Compound  Symmetry  Case  Functional  Result
CaMgHf3C2O3  R3m  -  r2SCAN meta-GGA  rigidity modulus 118 GPa; modulus of elasticity in tension 292 GPa
Sr18PdTi6Ge2O36  Fmmm  -  r2SCAN meta-GGA  magnetic moment 0.00 Bohr magnetons per atom
GeTe  Cmc21  (010)-oriented surface  r2SCAN+D4  VBM depth below vacuum 4.87 eV
NaLuF4  P3  temperature: 300  r2SCAN meta-GGA  lattice thermal conductivity κ_L in the c direction at 300 K from the phonon BTE with the r2SCAN functional 2.65 W m⁻¹ K⁻¹
V2Mo3H  I-4m2  (107)-oriented surface  DFT (PBEsol)  surface formation energy 3.00 J/m2
K2Pt3HfS6  R-3m  -  r2SCAN with the gap of HSE06, with independent particles  Im(ñ) of the film at 193 nm 1.58; film RI at 193 nm 2.32
MgCu3  Pm-3m  -  r2SCAN meta-GGA  bulk elastic modulus 112 GPa
Pt2Au4Ga  P4/mmm  -  G₀W₀@r2SCAN  hot-electron lifetime at 2 eV (G0W0) 16.8 fs; inelastic mean free path (IMFP) of 2 eV electrons from G₀W₀ 15.6 nm; inelastic mean free path (IMFP) of 5 eV electrons from G₀W₀ 3.3 nm; τ_h at 2 eV (G₀W₀) 15.9 fs; inelastic scattering length of holes at 2 eV in the G0W0 approximation 4.2 nm